DFT results

We ran HSE06 on orthorhombic InZn4La (Cmmm) and found that its Debye characteristic temperature from elastic data is 301.8 K.

Measurements on PbSnS2 (Pnma) find an optical gap of 1.05 eV. We ran rev-vdW-DF2 on monoclinic PbSnS2 (Pm) (remark: doubtful: the cells may differ in a second way, such as a distortion that only some of them made, so their differences needn't come from the stated change) and found that its calculated energy band gap is 0.56 eV.

When monoclinic GaCsTe2 (C2) is calculated with B3PW91, the calculated smallest direct gap is 2.852 eV.

As measured, SiC (cubic, F-43m) has a smallest direct gap of 6.0 eV (300 K). When orthorhombic SiC (Pmm2) is calculated with PBEsol, the calculated smallest direct gap is 0.430 eV.

We ran r2SCAN on hexagonal PdTiGe (P-62m) (+0.5% uniaxial strain along [11-20]) and found that its wavenumber of the lowest-lying optical phonon at the Brillouin zone centre (negative if imaginary) is 80.55 cm⁻¹.

When MoRu2Ni (P-6m2) (at 4.5 GPa) is calculated with vdW-DF-cx, the density of states within about 0.2 eV of the Fermi energy is 1.306 states/eV per atom and the mean Fermi speed is 3.122 10⁵ m/s.

When tetragonal Al2SrS4 (I422) is calculated with HSE06, the calculated smallest direct gap is 5.015 eV and the reciprocal of the direction-averaged inverse hole effective mass is 1.306 m0.

We ran HSE06 on rhombohedral BiAgLi2Br6 (R3) (+2% biaxial strain in the (0001) plane) and found that its calculated energy band gap is 3.58 eV.

When orthorhombic Y4GaN5 (Imm2) is calculated with PET-OMat-S+D3(BJ) (machine-learned potential), the wavenumber of the lowest-lying optical phonon at the Brillouin zone centre (negative if imaginary) is 78.82 cm⁻¹.

When unstrained Nb2PbO6 (phase not stated) is measured, the density is 6.6 g/cm³ (298 K). We ran HSE06 on monoclinic Nb2PbO6 (C2/m) (+3% biaxial strain in the (001) plane) and found that its a is 10.31 angstrom, its b-axis length is 3.969 angstrom, its c-axis lattice parameter is 7.509 angstrom, its ρ is 5.882 g/cc, its mean nearest-neighbor separation is 1.944 angstrom and its minimum first-shell distance around Pb is 2.533 angstrom.

When orthorhombic ZnCdBe2Se4 (Amm2) is calculated with PBEsol+SOC, the calculated energy band gap is 1.60 eV.

When MgAgBi (P63mc) is calculated with PBEsol (remark: without LO-TO splitting), the maximum zone-center phonon frequency (no LO-TO splitting) is 171 cm⁻¹.